Calculated properties

WSiC2(010) surface (Pmn21), 6.6 Å thick by PBEsol => average nearest-neighbor distance 1.900 angstrom, film thickness (nucleus to nucleus) 4.980 angstrom, minimum atomic pair distance r_min 1.879 angstrom
NiIrGe(001) surface (P4/nmm), 18.3 Å thick by PBEsol => electron work function 5.0 eV
beta-NaS(11-20) surface (P63/mmc), 8.9 Å thick by PBEsol => ionization potential (IP) 4.0 eV
Zr2CS MAX phase, Se_S defect, site fraction 1/8 by PBEsol => energy of substitution 0.8 eV